First-principles data

According to r2SCAN+rVV10, a surface Ir atom (bonded to 9 Ir, and to Ta of the adsorbate; 0.1 Å above the adsorbate-free surface's top heavy atom) beside intact adsorbed Ta(NMe2)5 on bare Ir(111) surface (at a coverage of 0.98/nm²) (remark: partly dissociated, with a bond stretched by over 18%) has a minimum Ir–Ir bond length of 2.68 Å, a largest bonded Ir–Ir distance of 2.82 Å and a r(Ir_surf–Ta_ads) of 2.71 Å.